Within hybrid DFT (HSE06), CrZr5N6 [#12] (remark: not the ground state) is found to have an enthalpy of formation of -1.61 eV/atom.